We ran vdW-DF-cx on a neutral missing Al atom (V_{Al}) in Al1 As1 Ca1 [No. 156] (27-atom host supercell) and found that its density of states within about 0.4 eV of the Fermi level is 0.169 states/eV per atom.
We ran GFN1-xTB (tight binding) on a neutral C vacancy in Si3C [P-4m2] (32-atom cell) and found that its density of states within about 0.4 eV of the Fermi level is 0.178 states/eV per atom.
We ran PBE+D3(BJ) on a neutral S-on-W antisite defect (S_{W}) (site 1 of 2) in Mo1 S8 Sn1 W2 [No. 156] (36-atom host supercell) and found that its density of states within about 0.4 eV of the Fermi level is 0.143 states/eV per atom.
We ran vdW-DF-C09 on Nb substituting for Mo (Nb_{Mo}) in Mo1 W1 [No. 65] (12.5% Nb doping) and found that its density of states within about 0.4 eV of the Fermi level is 0.510 states/eV per atom.
We ran LDA on Ge substituting for Ga (Ge_{Ga}) (6-fold site) in Ga3 Te4 [No. 141] (on 1 of 12 sublattice sites) and found that its density of states within about 0.4 eV of the Fermi level is 0.294 states/eV per atom.
When Nb substituting for W (Nb_{W}) in C4 Mo3 W1 [No. 44] (on 1 of 4 sublattice sites) is calculated with PBEsol, the density of states within about 0.4 eV of the Fermi level is 0.238 states/eV per atom.
When Mg substituting for In (next to 1 P and 3 Sb) in In2PSb [R3m] (1 in 14) is calculated with PW91, the density of states within about 0.4 eV of the Fermi level is 0.132 states/eV per atom.
When a neutral O interstitial (Oᵢ) in Mo1 Nb1 Si6 W1 [No. 42] (27-atom host supercell) is calculated with r2SCAN, the density of states within about 0.4 eV of the Fermi level is 0.228 states/eV per atom.
When Al1 As3 In1 Sc1 [No. 156] is calculated with r2SCAN, the density of states within about 0.4 eV of the Fermi level is 0.227 states/eV per atom.
We ran MS2 on Fe1 Ge1 Hf1 [No. 189] and found that its density of states within about 0.4 eV of the Fermi level is 0.581 states/eV per atom.
When Mg substituting for Ag (Mg_{Ag}) in L12-ordered Au₃Ag (on 1 of 8 sublattice sites) is calculated with r2SCAN, the density of states within about 0.4 eV of the Fermi level is 0.282 states/eV per atom.
When a neutral Rh self-interstitial (Rhᵢ) in Ba1 Ge4 Rh4 Sr1 [No. 12] (30-atom host supercell) is calculated with r2SCAN, the density of states within about 0.4 eV of the Fermi level is 0.322 states/eV per atom.